Computed values

Crystal; System; Functional; Remark; Energy relative to the AbBcA BcAaB stacking [meV per unit cell]; Vertical separation between the closest atomic planes of neighboring layers [angstrom]
bilayer of α-In2Se3-type Al2Se3 (fourfold side up) on α-In2Se3-type Al2Se3 (fourfold side down) with its upper layer shifted 1/6 of the cell's long diagonal from AbBcA AbCcA stacking; sites lettered from the bottom, anions in capitals, AbBcA BcAaB is at 1/3; r²SCAN+rVV10; not checked against measurements; 42.78; 3.625